| Crystal | Space group | Case | Functional | Remark | Result |
|---|---|---|---|---|---|
| sodium indate (NaInO2) | R-3m | +1% uniaxial strain along [0001] | LDA | - | energy relative to the unstrained cell 0.525 meV/atom; uniaxial stress, positive in tension 1.407 GPa |
| cubic cadmium(II) telluride | - | +2.4% uniaxial strain along [110], other dimensions held | PBEsol | - | energy relative to the unstrained cell 3.526 meV/atom; uniaxial stress, positive in tension 1.473 GPa |
| rocksalt lead(II) selenide | Fm-3m | -1.5% biaxial strain in the (111) plane, other dimensions held | PBE | - | energy relative to the unstrained cell 4.693 meV/atom; mean in-plane stress, positive in tension -1.710 GPa |
| magnesia (MgO) | Fm-3m | +1% biaxial strain in the (110) plane | PBE+D3 | doubtful | energy relative to the unstrained cell 2.158 meV/atom; mean in-plane stress, positive in tension 3.642 GPa |
| hexagonal diamond Si | P63/mmc | +0.8% uniaxial strain along [11-20] | GFN1-xTB (tight binding) | - | energy relative to the unstrained cell 0.553 meV/atom; uniaxial stress, positive in tension 1.005 GPa |
| body-centered cubic tantalum metal | - | +2% biaxial strain in the (001) plane | spline MEAM (force field) | - | energy relative to the unstrained cell 11.27 meV/atom; mean in-plane stress, positive in tension 4.716 GPa |
| zincblende Sn0.5Ge0.5 | - | +3% biaxial strain in the (001) plane, other dimensions held | PET-OMAD-S (machine-learned potential) | - | energy relative to the unstrained cell 16.21 meV/atom; mean in-plane stress, positive in tension 2.888 GPa |
| fluorite-type platinum dialuminide | - | +4.5% biaxial strain in the (110) plane, other dimensions held | r²SCAN | doubtful | energy relative to the unstrained cell 60.64 meV/atom |
| ordered Sn0.25Si0.75 | Fmm2 | +0.5% biaxial strain in the (001) plane | r²SCAN | - | energy relative to the unstrained cell 0.515 meV/atom; mean in-plane stress, positive in tension 0.668 GPa |
| ordered In0.5Al0.5P | P3m1 | -0.8% biaxial strain in the (0001) plane | MACE-MPA-0 (machine-learned potential) | - | energy relative to the unstrained cell 1.647 meV/atom; mean in-plane stress, positive in tension -1.411 GPa |
| elemental gallium-I | - | +0.5% uniaxial strain along [100] | PET-OMAD-S (machine-learned potential) | - | energy relative to the unstrained cell 0.068 meV/atom; uniaxial stress, positive in tension 0.234 GPa |
| SiC | P3m1 | +2% uniaxial strain along [1-100], other dimensions held | PBEsol | - | energy relative to the unstrained cell 6.186 meV/atom; uniaxial stress, positive in tension 9.159 GPa |